Q: What does r2SCAN meta-GGA give for Cu in an interstitial position (Cu_i) in MgB9N (R-3m, rhombohedral)?
A: The binding energy of one added Cu atom is -4.41 eV, the volume that one added Cu atom takes up is 8.5 Å³ and the change of the cell's net moment with one Cu atom added is 0.00 μB.

Q: What does r2SCAN meta-GGA give for Cu in an interstitial position (Cu_i) in SrGe4O9 (P321, trigonal) (remark: may include the filling of a band)?
A: The binding energy of one added Cu atom is -3.05 eV.

Q: What does r2SCAN meta-GGA give for Cu in an interstitial position (Cu_i) in c-diindium trioxide (remark: may include the filling of a band)?
A: The binding energy of one added Cu atom is -2.75 eV.

Task: estimate the r2SCAN+rVV10 result for interstitial Cu in Cd5Te4Se (P3m1) (remark: may include the filling of a band).
Answer: binding energy of one added Cu atom -1.71 eV

Q: What does r2SCAN meta-GGA give for Cu in an interstitial position (Cu_i) in Sc3YO6 (Ia-3, cubic)?
A: The binding energy of one added Cu atom is -4.51 eV, the volume that one added Cu atom takes up is 9.2 Å³ and the change of the cell's net moment with one Cu atom added is 0.00 μB.

Q: What does r2SCAN meta-GGA give for Cu in an interstitial position (Cu_i) in Al3YN4 (Cm, monoclinic) (remark: with the framework broken)?
A: The binding energy of one added Cu atom is -2.97 eV.

Task: estimate the r2SCAN meta-GGA result for interstitial Cu in HfTiN2 (R-3m).
Answer: binding energy of one added Cu atom -6.35 eV, volume that one added Cu atom takes up 17.0 Å³ and change of the cell's net moment with one Cu atom added 0.00 μB

Q: What does r2SCAN meta-GGA give for Cu in an interstitial position (Cu_i) in AlNb3C2 (P6_3/mmc, hexagonal)?
A: The binding energy of one added Cu atom is -0.49 eV, the volume that one added Cu atom takes up is 6.7 Å³ and the change of the cell's net moment with one Cu atom added is 0.00 μB.

Q: What does r2SCAN meta-GGA give for Cu in an interstitial position (Cu_i) in ZrSiO4 (zirconium(IV) silicate) (I4_1/amd, tetragonal)?
A: The binding energy of one added Cu atom is -5.28 eV, the volume that one added Cu atom takes up is 12.1 Å³ and the change of the cell's net moment with one Cu atom added is 1 μB.

Task: estimate the r2SCAN meta-GGA result for Cu in an interstitial position (Cu_i) in AuSr2Ge2 (C2/m, monoclinic).
Answer: binding energy of one added Cu atom -0.95 eV, volume that one added Cu atom takes up 19.2 Å³ and change of the cell's net moment with one Cu atom added 0.00 μB

Task: estimate the r2SCAN+rVV10 result for Cu in an interstitial position (Cu_i) in GaTmCa2Se5 (Cmc2_1, orthorhombic) (remark: 4f moments left out).
Answer: binding energy of one added Cu atom -1.94 eV, volume that one added Cu atom takes up 15.9 Å³ and change of the cell's net moment with one Cu atom added 0.00 μB

Task: estimate the r2SCAN meta-GGA result for Cu in an interstitial position (Cu_i) in PdMg4Y (Pmma, orthorhombic).
Answer: binding energy of one added Cu atom -0.40 eV, volume that one added Cu atom takes up 8.5 Å³ and change of the cell's net moment with one Cu atom added 0.00 μB

Task: estimate the r2SCAN meta-GGA result for Cu in an interstitial position (Cu_i) in AuHf4C2N (R-3m, rhombohedral).
Answer: binding energy of one added Cu atom -0.84 eV, volume that one added Cu atom takes up 11.1 Å³ and change of the cell's net moment with one Cu atom added 0.00 μB

Task: estimate the r2SCAN meta-GGA result for Cu in an interstitial position (Cu_i) in columbite-type magnesium metavanadate (remark: for that concentration alone, with the framework broken).
Answer: binding energy of one added Cu atom -1.52 eV

Q: What does r2SCAN meta-GGA give for interstitial Cu in NiCu15 (P-6m2)?
A: The binding energy of one added Cu atom is -3.41 eV, the volume that one added Cu atom takes up is 22.0 Å³ and the change of the cell's net moment with one Cu atom added is 0.00 μB.

Q: What does r2SCAN meta-GGA give for interstitial Cu in Mg3MoO6 (R3)?
A: The binding energy of one added Cu atom is -2.70 eV, the volume that one added Cu atom takes up is 9.6 Å³ and the change of the cell's net moment with one Cu atom added is 1 μB.